Crystal; System; Functional; Remark; O 1s final-state shift vs. the substrate line [eV]
hydroxylated wurtzite ZnO(0001), with 5.6 bridging OH per nm²; "surface O atom (bonded to H and 2 Zn; accepting an H bond from O; 0.2 Å above the adsorbate-free surface's top heavy atom) beside the adsorbed product of the step O-H* + InEt3 → O-InEt2* + C2H6, coverage 0.92 per nm²"; r2SCAN ΔSCF on r2SCAN+rVV10 geometries; "its lab check passed, but had no case like this; the slab has an unscreened polarization field; the product may have lower forms"; 1.00